Simulation summary

Q: What does PBEsol give for In2AlGaO6 [P-6m2] (1 + 1 superlattice)?
A: The crystal density is 6.230 g/cm³, the average nearest-neighbor distance ⟨dNN⟩ is 1.964 Å, the lattice parameter a is 3.293 Å, the cell parameter along the c axis is 11.98 Å, the mean separation ⟨d⟩ between gallium and its 5 closest neighbors is 1.930 Å and the mean separation ⟨d⟩ between aluminum and its 5 closest neighbors is 1.891 Å.

Task: estimate the PBEsol result for lanthanum yttrium oxide (LaYO3) [P3m1] (1 + 1 superlattice).
Answer: crystal density 6.263 g/cm³, average nearest-neighbor distance ⟨dNN⟩ 2.308 Å, lattice parameter a 3.779 Å, cell parameter along the c axis 5.913 Å, mean separation ⟨d⟩ between lanthanum and its 7 closest neighbors 2.468 Å and mean separation ⟨d⟩ between yttrium and its 7 closest neighbors 2.411 Å

Task: estimate the PBEsol result for InAlN2 [Pmc2_1].
Answer: crystal density 5.527 g/cm³, average nearest-neighbor distance ⟨dNN⟩ 1.958 Å, lattice parameter a 3.295 Å, lattice parameter b 5.760 Å, cell parameter along the c axis 5.376 Å and mean separation ⟨d⟩ between indium and its 4 closest neighbors 2.151 Å

Q: What does PBEsol give for Ag2AlGaTe4 [P3m1] (1 + 1 superlattice)?
A: The crystal density is 5.635 g/cm³, the average nearest-neighbor distance ⟨dNN⟩ is 2.632 Å, the lattice parameter a is 4.404 Å, the cell parameter along the c axis is 14.43 Å, the mean separation ⟨d⟩ between aluminum and its 4 closest neighbors is 2.708 Å and the mean separation ⟨d⟩ between gallium and its 4 closest neighbors is 2.712 Å.